r2SCAN+rVV10 gives AuAsSe [Pnma, No. 62] a calculated band gap of 0.0 eV.

r2SCAN+U predicts that ZrW7Si16O48 [C2, No. 5] (remark: the magnetic order is undecided) has a magnetic moment per atom of 0.2 μB/atom.

DFT-r2SCAN predicts that intermetallic Sc5ZrCu4 [P4mm, No. 99] has a mass per unit volume of 5.13 g/cm³, a formation energy ΔEcp relative to the most competing phases of 41 meV/atom, a cohesive energy of 4.32 eV/atom and a N(EF) of 0.70 per eV per atom.

DFT-r2SCAN gives the (100) surface of Ca4Hf4O11 [Pm] a surface energy σ of 1.4 J m-2.

r2SCAN+rVV10 predicts that the Sc4As3Se (201) surface [Cmmm, No. 65] has an electron work function of 3.7 eV.

DFT-HSE06 predicts that the calcium zirconium oxide Ca2ZrO4 [Pbam, No. 55] has a calculated Eg (direct) of 5.51 eV, a mass per unit volume of 4.22 g/cm³ and a formation energy ΔEcp relative to the most competing phases of -8 meV/atom.

DFT-r2SCAN predicts that intermetallic Mg2Pd [Fd-3m, No. 227] has a mass per unit volume of 4.74 g/cm³, a formation energy ΔEcp relative to the most competing phases of -5 meV/atom, a cohesive energy of 3.04 eV/atom and a N(EF) of 0.36 per eV per atom.

DFT-r2SCAN predicts that intermetallic YAu3Ga2 [Imma, No. 74] has a mass per unit volume of 11.79 g/cm³, a formation energy ΔEcp relative to the most competing phases of 140 meV/atom, a cohesive energy of 3.77 eV/atom and a N(EF) of 0.39 per eV per atom.

DFT-r2SCAN predicts that the (102) surface of Ag3Al [P4/nmm] has an electron work function of 4.2 eV.

r2SCAN+rVV10 predicts that UNi4Zn [F-43m] has a magnetic moment per atom of 0.0 μB/atom.

DFT-r2SCAN gives the (100) face of gold oxide AuO [C2/m, No. 12] a surface energy σ of 0.1 J m-2.

DFT-HSE06 predicts that stibnite-type BiSbSe3 has a calculated Eg (direct) of 1.40 eV.

DFT-HSE06 gives AlSiO3 [P-31m, No. 162] a calculated band gap of 6.8 eV.

DFT-r2SCAN predicts that Cu2ZnSnTe3Se [Cm, No. 8] has a G-modulus of 25 GPa and a Young's modulus E of 64 GPa.

DFT (LDA) gives intermetallic Ca4Ag3In [R-3m, No. 166] a G-modulus of 21 GPa and a Young's modulus E of 56 GPa.

DFT-r2SCAN gives the manganese palladium silicide MnPd72Si23 [P1, No. 1] (remark: the magnetic order is undecided) a magnetic moment per atom of 0.1 μB/atom.

DFT-r2SCAN gives the dysprosium magnesium tin oxide Dy2MgSnO6 [P21/c, No. 14] a V/N of 12 Å3/atom.

DFT-r2SCAN predicts that the (102) face of calcium yttrium oxide CaY2O4 [Pnma, No. 62] has a surface energy σ of 1.2 J m-2.

DFT-r2SCAN gives Ag8GaAl7S16 [I-4] a magnetic moment per atom of 0.0 μB/atom.

DFT-r2SCAN gives the point defect Vac_O× in Li4Cu3Ni3Te2O16 [R32, No. 155] (O-rich regime) a defect formation enthalpy ΔHf of 0.6 eV.

r2SCAN+rVV10 predicts that the rubidium copper telluride RbCuTe2 [P4/nmm, No. 129] has an incompressibility of 31 GPa.

DFT-PBEsol predicts that the strontium aluminum arsenide Sr3AlAs3 [Cmce, No. 64] has an area-weighted mean surface energy from the Wulff construction of 0.52 J m-2, a percentage of total facet area from the dominant form in the equilibrium morphology of 36 %, a flatness of the equilibrium crystal habit of 1.062, an elongation of the equilibrium crystal habit of 1.3, a sphericity of the equilibrium crystal shape of 0.85 and a 5 nm particle formation energy of -0.935 eV/atom.

DFT-HSE06 gives the titanium tantalum nitride TiTaN3 [Pnma, No. 62] a mass per unit volume of 9.46 g/cm³ and a formation energy ΔEcp relative to the most competing phases of 211 meV/atom.

r2SCAN+rVV10 predicts that 2H-BaNiO3 [P63/mmc, No. 194] has a heat of formation of -2.0 eV/atom.